First-principles data

| Compound | Space group | observed | Method | Energy above hull [meV/atom] | Cohesive energy [eV/atom] | Density [g/cm³] |
|---|---|---|---|---|---|---|
| zinc-blende CuCl | F-43m | cohesive energy 143 kcal/mol, density 4.136 g/cm³ (zincblende) | r2SCAN | 53 | 3.15 | 4.28 |